amorphous InGaZnO4 (cooled at 3 K/ps), O atom (bonded to 3 In and 1 Ga; 3.29 Å from the defect) at an O vacancy holding two H (charge 0; as two H on metals; the missing O was bonded to 2 In and 1 Ga; nearest metals Ga at 1.9 Å, In at 2.0 Å, In at 2.5 Å, Zn at 3.1 Å and Ga at 3.4 Å) by LAK on r2SCAN geometries (remark: such values missed their lab check; a learned potential made the glass) -> ¹⁷O quadrupole coupling constant (C_Q) 4.04 MHz